Q: What does DFT-r2SCAN give for ZrTi2TaN4 in P2/m?
A: The average Bader volume of Zr is 10.8 Å^3, the average Bader volume of Ti is 8.0 Å^3, the average Bader volume of Ta is 11.1 Å^3 and the average Bader volume of N is 11.4 Å^3.

Task: estimate the DFT-r2SCAN result for BaY4Ag5 in P4/mmm.
Answer: average Bader volume of Ba 28.7 Å^3, average Bader volume of Y 17.3 Å^3 and average Bader volume of Ag 31.3 Å^3

Task: estimate the DFT-r2SCAN result for Ta2NbGe in Cmcm.
Answer: average Bader volume of Ta 17.6 Å^3, average Bader volume of Nb 16.6 Å^3 and average Bader volume of Ge 18.1 Å^3

Q: What does r2SCAN+rVV10 give for Rb2BaHgCl6 in P21/c?
A: The average Bader volume of Rb is 28.6 Å^3, the average Bader volume of Ba is 27.0 Å^3, the average Bader volume of Hg is 19.7 Å^3 and the average Bader volume of Cl is 35.3 Å^3.

Q: What does r2SCAN+U give for K4SrNp3O12 in Im-3m?
A: The average Bader volume of K is 19.0 Å^3, the average Bader volume of Sr is 16.1 Å^3, the average Bader volume of Np is 14.0 Å^3 and the average Bader volume of O is 15.7 Å^3.

Task: estimate the DFT-r2SCAN result for Y4Pt3Ga16 in P4/mmm.
Answer: average Bader volume of Y 15.4 Å^3, average Bader volume of Pt 23.4 Å^3 and average Bader volume of Ga 18.0 Å^3

Q: What does r2SCAN+U give for Ni2CrV3(PO4)6 in P1?
A: The average Bader volume of Ni is 10.3 Å^3, the average Bader volume of Cr is 7.5 Å^3, the average Bader volume of V is 7.1 Å^3, the average Bader volume of P is 2.8 Å^3 and the average Bader volume of O is 14.7 Å^3.

Task: estimate the DFT-r2SCAN result for Ti4MoC4N in R-3m.
Answer: average Bader volume of Ti 7.7 Å^3, average Bader volume of Mo 10.8 Å^3, average Bader volume of C 11.7 Å^3 and average Bader volume of N 11.7 Å^3

Q: What does DFT-r2SCAN give for V5Al in Cmmm?
A: The average Bader volume of V is 13.7 Å^3 and the average Bader volume of Al is 15.2 Å^3.

Q: What does DFT-r2SCAN give for LaYCo2Sn2C in Cm?
A: The average Bader volume of La is 22.0 Å^3, the average Bader volume of Y is 16.6 Å^3, the average Bader volume of Co is 16.2 Å^3, the average Bader volume of Sn is 26.6 Å^3 and the average Bader volume of C is 13.3 Å^3.

Task: estimate the DFT-r2SCAN result for LaMgRh2 in P4/mmm.
Answer: average Bader volume of La 19.0 Å^3, average Bader volume of Mg 6.2 Å^3 and average Bader volume of Rh 24.8 Å^3

Q: What does r2SCAN+U+rVV10 give for KCu2CrCl8 in P-1?
A: The average Bader volume of K is 22.5 Å^3, the average Bader volume of Cu is 11.4 Å^3, the average Bader volume of Cr is 9.0 Å^3 and the average Bader volume of Cl is 28.6 Å^3.